First-principles data

| Compound | Space group | Case | Functional | Remark | ²⁵Mg Fermi contact term a$_{iso}$ [MHz] | b(²⁵Mg) = (A∥ − a)/2 [MHz] |
|---|---|---|---|---|---|---|
| MgO | Fm-3m | Tc on Mg's site, charge +1, spin 1, about D4h symmetry, nucleus: Mg with 6 O at 2.07 to 2.14 Å, 3.02 Å from the atom with the most spin, mean of 8 alike | DFT-HSE06 | the isotropic part lacks core polarization | -0.52 | -0.16 |